Computed values

ScGaAlN3 (Imm2), +2% equibiaxial strain in (001) / LDA / strain energy 12.17 meV per atom / avg. in-plane stress (+ = tension) 10.54 GPa
CuInC2O6 (R-3), +2.25% equibiaxial strain in (0001), other strain components zero / PBEsol+D3(BJ) / strain energy 9.075 meV per atom / avg. in-plane stress (+ = tension) 5.989 GPa
K2TaNbO6 (Amm2), +1.5% equibiaxial strain in (001), other strain components zero / PBEsol / strain energy 8.023 meV per atom / avg. in-plane stress (+ = tension) 6.850 GPa
Hf3ZrS5Se3 (Pm), +3% [100] uniaxial strain / PET-OMAD-S+D3(BJ) (machine-learned potential) / strain energy 6.689 meV per atom / tension-positive uniaxial stress 3.404 GPa
Ga8P7As (F-43m), +2.25% equibiaxial strain in (111) / GFN1-xTB (tight binding) / strain energy 9.863 meV per atom / avg. in-plane stress (+ = tension) 3.001 GPa
Mg4STe3 (P-4m2), +0.75% equibiaxial strain in (001) / optB88-vdW / strain energy 0.443 meV per atom / avg. in-plane stress (+ = tension) 0.282 GPa
PbV2O6 (Pnma), +2.4% shear strain between [001] and [010] / PET-OMat-S (machine-learned potential) / strain energy 1.001 meV per atom / shear stress τ 1.016 GPa
CoGa3 (P4_2/mnm), -1% [001] uniaxial strain / PBEsol / strain energy 0.717 meV per atom / tension-positive uniaxial stress -1.213 GPa
PtNi3Ge2Si2 (Pm), +4.5% equibiaxial strain in (001) / SevenNet-0 (machine-learned potential) / strain energy 21.89 meV per atom / avg. in-plane stress (+ = tension) 5.460 GPa
19H-SiC, -0.5% equibiaxial strain in (10-10) / r2SCAN / strain energy 0.968 meV per atom / avg. in-plane stress (+ = tension) -2.935 GPa
Co2Cu3 (R-3m), +1% equibiaxial strain in (0001) / PET-OMat-S (machine-learned potential) / strain energy 2.356 meV per atom / avg. in-plane stress (+ = tension) 3.278 GPa
YLuSi2O7 (C2), +1.6% equibiaxial strain in (001) / PET-OMAD-S (machine-learned potential) / strain energy 3.661 meV per atom / avg. in-plane stress (+ = tension) 2.861 GPa